{"compound": "rhombohedral GeSbTe₃", "space_group": "R-3", "method": "r²SCAN+rVV10", "Ge RMS displacement per axis at 0 K [angstrom]": 0.045, "Sb RMS displacement per axis at 0 K [angstrom]": 0.045, "Te RMS displacement per axis at 0 K [angstrom]": 0.044}
{"compound": "pyrite-type platinum dibismuthide", "method": "r²SCAN + spin-orbit coupling", "remark": "The undoped crystal's own electrons and holes change the coefficient by 10 μV/K or more up to 10²¹ per cm³ at 300 K, up to 10²¹ at 600 K and up to 10²¹ at 900 K, and the second set's often at heavier doping and lower temperature too. Those values hang on the overlap, and on giving electrons and holes the same relaxation time. HSE06 gives these bands no gap", "thermoelectric power of the undoped crystal at 300 K [μV K⁻¹]": 9, "thermoelectric power of the undoped crystal at 600 K [μV K⁻¹]": 12, "thermoelectric power of the undoped crystal at 900 K [μV K⁻¹]": 3}
{"compound": "triclinic AgCuSe₂O₈", "space_group": "P-1", "system": "300 K", "method": "r²SCAN", "upper cut-off frequency enclosing 50% of the integrated spectral thermal conductivity κ(ω) [cm-1]": 51, "upper cut-off frequency enclosing 90% of the integrated spectral thermal conductivity κ(ω) [cm-1]": 164}
{"compound": "rhombohedral Zr₅CN₄", "space_group": "R-3m", "method": "r²SCAN", "resistivity temperature coefficient α at 300 K [% per K]": 0.44, "specific electrical resistance at 77 K [uOhm cm]": 1.5, "8 nm wire resistivity at 300 K along the best of three axes [uOhm cm]": 27, "current-weighted average electron MFP ⟨ℓ⟩ at 300 K [nm]": 5.4, "τ_Drude (300 K) [fs]": 5.5, "electronic thermal conductivity κe at 300 K estimated using the Wiedemann-Franz law [W/(m K)]": 42}
{"compound": "orthorhombic Na₂RbBO₃", "space_group": "Pmmn", "method": "r²SCAN", "phonon cut-off frequency ν_max [cm-1]": 1329, "frequency of the uppermost LO branch as q → 0 [cm-1]": 1329, "mean vibrational frequency [cm-1]": 384, "Debye characteristic temperature from the first moment of the phonon spectrum [K]": 738, "widest phononic band gap [cm-1]": 243, "E_ZPE [meV per atom]": 71.5}
{"compound": "scheelite-type sodium perrhenate", "system": "hole carriers", "method": "HSE06 + spin-orbit coupling", "maximum S²σ/τ at 300 K [×10¹⁰ W/(m K² s)]": 13, "maximum S²σ/τ at 600 K [×10¹⁰ W/(m K² s)]": 24, "maximum S²σ/τ at 900 K [×10¹⁰ W/(m K² s)]": 28}
{"compound": "VO(PO4)", "space_group": "P4/n", "system": "at 600 K", "method": "r²SCAN+rVV10", "lattice thermal conductivity κL [W/(m K)]": 4.9, "κ_lat without phonon-isotope scattering [W/(m K)]": 4.9, "lattice thermal conductivity including grain-boundary scattering (100 nm grains) [W/(m K)]": 4.3, "phononic thermal diffusivity [mm²/s]": 1.5, "volumetric specific heat at constant volume [MJ/(m³ K)]": 3.16, "heat-capacity-weighted phonon–phonon linewidth in per cent of frequency": 3.2}
{"compound": "HoCuGe", "space_group": "P63/mmc", "system": "electrons", "method": "r²SCAN + spin-orbit coupling", "remark": "The undoped crystal's own electrons and holes change the coefficient by 10 μV/K or more up to 10²¹ per cm³ at 300 K, up to 10²¹ at 600 K and up to 10²¹ at 900 K, and the second set's often at heavier doping and lower temperature too. Those values hang on the overlap, and on giving electrons and holes the same relaxation time. r2SCAN can close a real gap. In the DFT code and without spin-orbit coupling, HSE06 gives these bands no gap", "maximum S²σ/τ at 300 K [×10¹⁰ W/(m K² s)]": 4.1, "maximum S²σ/τ at 600 K [×10¹⁰ W/(m K² s)]": 16, "maximum S²σ/τ at 900 K [×10¹⁰ W/(m K² s)]": 29}
{"compound": "Cu2Al2TeS3", "space_group": "C2", "system": "at 300 K", "method": "r²SCAN", "phononic part of the thermal conductivity for heat flow along the crystallographic a axis [W/(m K)]": 6.3, "lattice thermal conductivity along the b axis [W/(m K)]": 5.0, "κph ∥ c [W/(m K)]": 5.9}
{"compound": "monoclinic Rb₂Cr₂O₇ (rubidium dichromate)", "space_group": "C2/c", "method": "r²SCAN", "Rb-projected ⟨ωph⟩ [cm-1]": 76, "Cr-projected ⟨ωph⟩ [cm-1]": 431, "O-projected ⟨ωph⟩ [cm-1]": 427}
{"compound": "tetragonal GaIr₂BaAs", "space_group": "I4mm", "method": "r²SCAN", "electron-phonon resistivity at 300 K [uOhm cm]": 25.0}
{"compound": "H-type lanthanum disilicate", "space_group": "P-1", "method": "r²SCAN", "La RMS displacement per axis at 0 K [angstrom]": 0.034, "Si RMS displacement per axis at 0 K [angstrom]": 0.041, "O RMS displacement per axis at 0 K [angstrom]": 0.058}
{"compound": "MgGe2Se3", "space_group": "Immm", "system": "holes", "method": "HSE06 + spin-orbit coupling", "Seebeck coefficient at 600 K and a carrier concentration of 1e+18 cm⁻³ [μV K⁻¹]": 473, "Seebeck coefficient at 600 K and a carrier concentration of 1e+19 cm⁻³ [μV K⁻¹]": 279, "Seebeck coefficient at 600 K and a carrier concentration of 1e+20 cm⁻³ [μV K⁻¹]": 121, "Seebeck coefficient at 600 K and a carrier concentration of 1e+21 cm⁻³ [μV K⁻¹]": 70}
{"compound": "GdPdBi", "space_group": "F-43m", "system": "at 300 K", "method": "r²SCAN+rVV10", "upper cut-off frequency enclosing 50% of the integrated spectral thermal conductivity κ(ω) [cm-1]": 55, "upper cut-off frequency enclosing 90% of the integrated spectral thermal conductivity κ(ω) [cm-1]": 110}
{"compound": "ferroelectric lithium niobate", "space_group": "R3c", "system": "n-type carriers", "method": "r²SCAN + spin-orbit coupling", "Seebeck coefficient at 300 K and a carrier concentration of 1e+18 cm⁻³ [μV K⁻¹]": -733, "Seebeck coefficient at 300 K and a carrier concentration of 1e+19 cm⁻³ [μV K⁻¹]": -535, "Seebeck coefficient at 300 K and a carrier concentration of 1e+20 cm⁻³ [μV K⁻¹]": -340, "Seebeck coefficient at 300 K and a carrier concentration of 1e+21 cm⁻³ [μV K⁻¹]": -167}
{"compound": "monoclinic BeZnSe₂", "space_group": "Cm", "system": "hole carriers", "method": "r²SCAN + spin-orbit coupling", "maximum S²σ/τ at 300 K [×10¹⁰ W/(m K² s)]": 6.9, "maximum S²σ/τ at 600 K [×10¹⁰ W/(m K² s)]": 24, "maximum S²σ/τ at 900 K [×10¹⁰ W/(m K² s)]": 45}